## Cr2Tm2C3 (C2/m)
r2SCAN results
largest spin moment within a sphere without 4f moments: 0.74 μB

## K3Tl3MnO8 (R-3m)
r2SCAN shifted to the HSE06 gap results
refractive index at 589 nm (across c): 2.36
refractive index at 589 nm (along c): 2.04

## Cu6GeNbS8 (P63mc)
r2SCAN results
remark: metallic, and in good metals electrons carry most of the heat
bulk over shear modulus: 2.66
longitudinal sound speed: 4.72 km/s
transverse sound speed: 2.36 km/s
mean sound speed: 2.65 km/s
Debye temperature: 296 K
minimum lattice thermal conductivity: 0.74 W/(m K)

## PtBiO3 (P21/m)
r2SCAN results
hole mass (at 11° from [10−1]): 1.1 m_e
hole mass (along b): 1.8 m_e
hole mass (at 6° from [101]): 2.1 m_e

## C4H10N16O8 (P-1)
r2SCAN+rVV10 results
elastic constant (C24): -0.1 GPa
elastic constant (C25): 1.9 GPa
elastic constant (C26): 0.6 GPa
elastic constant (C34): 16.4 GPa
elastic constant (C35): 4.2 GPa
elastic constant (C36): -0.5 GPa

## Rh6ScGe4 (P-6m2)
r2SCAN results
plasma frequency: 2.96 eV
rms Fermi velocity: 3.80 ×10⁵ m/s
resistivity times mean free path: 23.4 ×10⁻¹⁶ Ω m²
lowest plasma frequency: 2.69 eV
highest plasma frequency: 3.44 eV
resistivity times mean free path along best axis: 18.7 ×10⁻¹⁶ Ω m²

## Pd2CoTe4 (C2/m)
r2SCAN results
sizes of spin moments (with spin-orbit coupling, Co): 1.57 μB

## GaTiCu2 (F-43m)
r2SCAN results
mean Bader charge (Cu): -0.40 e
mean Bader charge (Ti): 1.28 e
mean Bader charge (Ga): -0.48 e